Fe<sub>8</sub>CoPt<sub>5</sub>Ni<sub>2</sub> (P-1, #2) (far pair) was studied in r2SCAN (remark: doubtful: the cell, or its vacuum, may be too small for this result), where its pair interaction energy (negative = attractive) equals -0.004 eV.
Within rVV10, Cu<sub>2</sub>As<sub>2</sub>ClF<sub>9</sub> (P1, #1) (middle pair) (remark: not the ground state; doubtful: the reference from which the result counts may be unsound) is found to have a pair interaction energy (negative = attractive) of -0.334 eV.
Ti<sub>4</sub>Si<sub>2</sub>CdSb<sub>5</sub> (Amm2, #38) (middle pair) was studied in LDA (remark: doubtful: it includes the strain energy of another functional's geometry), where its pair interaction energy (negative = attractive) equals 0.279 eV.
Within GAM, Sr<sub>2</sub>Ca<sub>2</sub>La<sub>4</sub>In<sub>7</sub>Sn (R-3m, #166) (far pair) (remark: doubtful: it includes the strain energy of another functional's geometry) is found to have a pair interaction energy (negative = attractive) of 0.018 eV.